Task: estimate the transition-state theory on r²SCAN+rVV10 result for the reaction [C2H3O2]* + Ru(C6H6)(chd) → [C2H3O2]Ru(C6H6)* + chd (Ru(C6H6)(chd) = (benzene)(1,3-cyclohexadiene)ruthenium) at a full inhibitor layer of acetic acid (bound by AcOH → C2H3O2* + ½ H2; 7.6 per nm²), less one molecule per cell, on bare Ru(0001) (1.57 nm² cell, gas at 10 Pa) (remark: not checked against measurements; from a constrained structure, not a true saddle; with estimated vibrations).
Answer: lg(r_net / s⁻¹) per site, competing pathways excluded, T = 150 °C -27.9, lg(r_net / s⁻¹) per site, competing pathways excluded, T = 250 °C -22.4 and lg(r_net / s⁻¹) per site, competing pathways excluded, T = 350 °C -18.8